Simulation summary

amorphous SiO<sub>2</sub> with one OH group per six Si atoms (Si<sub>36</sub>O<sub>75</sub>H<sub>6</sub> model), one H2O molecule, at one cell's lowest site, centred 1.99 Å from the nearest atom of the undisturbed glass, closest contact O to H 1.74 Å / r2SCAN on r2SCAN+rVV10 geometries (remark: not checked against measurements; the glass is a bond-switching model) / solution energy (from the free gas, negative if bound) -0.60 eV
TiO<sub>2</sub> in its rutile form, (110) film at +2% biaxial strain, space group Ima2 / DFT (PBEsol) (remark: not checked against measurements) / strain energy relative to the stress-free cell 31.4 meV per formula unit / mean in-plane stress (positive if tensile) 7.5 GPa